DFT results

full-Heusler Ru$_{2}$TiGe, temperature: 300, mass of: Ge, mass: 28.0
functional: Boltzmann equation in r2SCAN+rVV10, with Ge's mass set to 28
mean width of the phonons, as a share of their frequency, at 300 K by the Boltzmann equation in r2SCAN, with one element's mass changed: 0.41 %
share of the lattice thermal conductivity that is tunnelling between modes at 300 K by the Boltzmann equation in r2SCAN, with one element's mass changed: 0.61 %
share of the heat-carrying phonons' scattering that is by four-phonon collisions at 300 K by the Boltzmann equation in r2SCAN, with one element's mass changed: 3.6 %
free path beyond which half of the heat is carried at 300 K by the Boltzmann equation in r2SCAN, with one element's mass changed: 31.9 nm

NaAlTi$_{7}$O$_{16}$(012) surface (Pmm2, no. 25)
functional: DFT-r2SCAN
remark: perhaps lowered by a distortion
surface energy: 0.45 J/m²

HgZnS2 (I-42d)
functional: r2SCANh
computed band gap: 1.58 eV

TaNb$_{5}$Ga$_{2}$ (P-4m2, no. 115)
functional: DFT-PBEsol
computed band gap: 0.00 eV

AgScO$_{2}$ (P6$_{3}$/mmc, no. 194)
functional: DFT-r2SCAN
volume: 13.8 Å³ per atom

Ag$_{3}$CdIn$_{4}$ (P1, no. 1)
functional: r2SCAN+rVV10
formation energy: 0.00 eV per atom

InN (Pnma, no. 62)
functional: Meep, on r2SCAN
wire-grid extinction ratio at 193 nm: 30.0 dB
wire-grid transmittance at 193 nm: 29 %

Zn$_{8}$Bi$_{3}$Sb$_{13}$ (P1, no. 1)
functional: r2SCAN+rVV10
shear modulus: 22 GPa
Young's modulus: 58 GPa

orthorhombic-II ZrO$_{2}$(101) surface
functional: DFT-r2SCAN
surface energy: 1.38 J/m²
experiment: ZrO2 (amorphous): mean surface energy 0.7 J/m² (surface enthalpy, derived from experimental data)

SiTe2O8 (P21)
functional: DFT-HSE06
computed band gap: 3.30 eV

KCdCl3 (Pnma), gap: HSE06, wavelength: 589, thickness: 500
functional: r2SCAN+rVV10
computed Kane energy of the transition across the least direct gap: 2.04 eV

TlBiO2 (C2/c)
functional: a fit to the RPA's screening (on r2SCAN's bands)
inverse range of the screening: 1.20 Å⁻¹

Ta$_{3}$Nb$_{3}$Sn$_{2}$ (Amm2, no. 38)
functional: DFT-r2SCAN
net magnetic moment: 0.00 μB per atom

Y$_{4}$ZrRh$_{2}$N(30-1) surface (C2/c, no. 15)
functional: DFT-PBEsol
work function: 3.18 eV

MgBeP$_{2}$S$_{6}$(0001) surface (P-31c, no. 163)
functional: r2SCAN+rVV10
ionization potential: 6.69 eV

Si$_{2}$Te$_{3}$ (C2, no. 5), temperature: 300
functional: r2SCAN+rVV10
lattice thermal conductivity along c at 300 K by the Boltzmann equation in r2SCAN: 0.59 W/(m K)

Pd$_{2}$InSb(111) surface (P4/mmm, no. 123)
functional: DFT-PBEsol
surface energy: 0.61 J/m²

Ir$_{6}$Sn$_{5}$Bi (P-6, no. 174)
functional: DFT-r2SCAN
volume: 20.3 Å³ per atom

TiMn$_{2}$B$_{4}$ (Immm, no. 71)
functional: DFT-r2SCAN
density: 5.60 g/cm³
energy above competing phases: 30 meV/atom
cohesive energy: 5.83 eV/atom
states at Fermi level: 0.26 per eV per atom

Sn3W2O9 (P213)
functional: DFT-r2SCAN
shear modulus: 6 GPa
Young's modulus: 14 GPa

Li$_{2}$Be$_{2}$SiS$_{5}$ (P1, no. 1), temperature: 300
functional: Boltzmann equation in PET-MAD, on a structure that the potential relaxed and DFT didn't
share of the lattice thermal conductivity that is tunnelling between modes at 300 K by the Boltzmann equation in a learned potential: 0.79 %
share of the heat-carrying phonons' scattering that is by four-phonon collisions at 300 K by the Boltzmann equation in a learned potential: 6.2 %
free path beyond which half of the heat is carried at 300 K by the Boltzmann equation in a learned potential: 99.8 nm
lattice thermal conductivity along a at 300 K by the Boltzmann equation in a learned potential: 15.24 W/(m K)
lattice thermal conductivity along b at 300 K by the Boltzmann equation in a learned potential: 16.26 W/(m K)
lattice thermal conductivity along c at 300 K by the Boltzmann equation in a learned potential: 15.65 W/(m K)

NiBe$_{3}$Al$_{2}$ (P6$_{3}$/mmc, no. 194)
functional: anisotropic Eliashberg theory in r2SCAN
superconducting temperature by anisotropic Eliashberg theory in r2SCAN: 0.0 K

CaB$_{3}$O$_{5}$(OH) (Pna2$_{1}$, no. 33)
functional: DFT-r2SCAN
shear modulus: 54 GPa
Young's modulus: 139 GPa

C15 TaV$_{2}$ (Fd-3m, no. 227)
functional: G0W0 from r2SCAN
lifetime of electrons at 2 eV by G0W0: 9.3 fs
inelastic mean free path of electrons at 2 eV by G0W0: 1.8 nm
inelastic mean free path of electrons at 5 eV by G0W0: 0.4 nm
lifetime of holes at 2 eV by G0W0: 2.4 fs
inelastic mean free path of holes at 2 eV by G0W0: 0.6 nm